DFT results

r2SCAN+U+rVV10 and HSE06 predicts that C4H6NiO6 [P21/c] has a total (electronic + ionic) dielectric constant of 4.0.
DFT (r2SCAN) gives TaN [P-62m] a highest phonon energy ħω_max of 88 meV.
r2SCAN with spin–orbit coupling gives electrons in Ba2Ca2Sb2O [No. 139] (remark: The undoped crystal's own electrons and holes change the coefficient by 10 μV/K or more up to 10¹⁸ per cm³ at 600 K and up to 10¹⁸ at 900 K, and the second set's often at heavier doping and lower temperature too. Those values hang on the gap, and on giving electrons and holes the same relaxation time. r2SCAN usually makes a gap too narrow. HSE06 gives these bands a gap of 0.72 eV) a thermoelectric power (TEP) at 600 K with doping of 1e+18 per cubic centimetre of -408 uV/K, a thermoelectric power (TEP) at 600 K with doping of 1e+19 per cubic centimetre of -229 uV/K and a thermoelectric power (TEP) at 600 K with doping of 1e+20 per cubic centimetre of -85 uV/K.
r2SCAN and r2SCAN+rVV10 predicts that InPSe2S2 [C2] has a RI for light linearly polarised in the direction θ = 57° (from z), φ = 0° (from x) of 2.400, a RI for light linearly polarised in the direction θ = 33° (from z), φ = 180° (from x) of 2.443 and a n (E ∥ b) of 2.473.
r2SCAN+rVV10 predicts that RbTmS2 [R-3m] (at 300 K) has an a-axis κph within one 100 nm crystallite of 4.3 W/m-K, a b-axis lattice thermal conductivity of a single 100 nm grain of 4.3 W/m-K and a κL along c in a single 100 nm grain of 2.1 W/m-K.
r2SCAN with spin–orbit coupling predicts that scandium tin telluride (Sc2SnTe4) [No. 12] (remark: The undoped crystal's own electrons and holes change the coefficient by 10 μV/K or more up to 10¹⁹ per cm³ at 300 K, up to 10²⁰ at 600 K and up to 10²⁰ at 900 K, and the second set's often at heavier doping and lower temperature too. Those values, of which some even have their sign reversed, hang on the gap, and on giving electrons and holes the same relaxation time. r2SCAN usually makes a gap too narrow. HSE06 gives these bands a gap of 0.27 eV) has an intrinsic electrical conductivity in the most conductive direction divided by the relaxation time at 300 K of 1.3 ×10¹⁸ per Ω m s, an intrinsic electrical conductivity in the most conductive direction divided by the relaxation time at 600 K of 4.3 ×10¹⁸ per Ω m s, an intrinsic electrical conductivity in the most conductive direction divided by the relaxation time at 900 K of 8.1 ×10¹⁸ per Ω m s, an intrinsic conductivity per relaxation time σ/τ at 300 K along the second most conductive axis of 0.77 ×10¹⁸ per Ω m s, an intrinsic conductivity per relaxation time σ/τ at 600 K along the second most conductive axis of 3.3 ×10¹⁸ per Ω m s and an intrinsic conductivity per relaxation time σ/τ at 900 K along the second most conductive axis of 7.3 ×10¹⁸ per Ω m s.
r2SCAN with spin–orbit coupling predicts that electrons in rock-salt ZnO [Fm-3m] has a peak thermoelectric power factor per relaxation time at 300 K of 1.9 ×10¹⁰ W/(m K² s), a peak thermoelectric power factor per relaxation time at 600 K of 5.3 ×10¹⁰ W/(m K² s) and a peak thermoelectric power factor per relaxation time at 900 K of 9.6 ×10¹⁰ W/(m K² s).
DFT (r2SCAN) predicts that ZnGaAsS [No. 160] (remark: signs depend on the cell's orientation) has an e15 coefficient of -0.07 C/m², an e22 coefficient of -0.09 C/m², an e31 coefficient of -0.11 C/m² and an e33 coefficient of 0.03 C/m².